Simulation summary

Compound  Case  Theory  Surface energy σ [J m⁻²]
double perovskite In2MnNiO6  (010) surface, thickness t = 8.0 Å  r²SCAN  1.55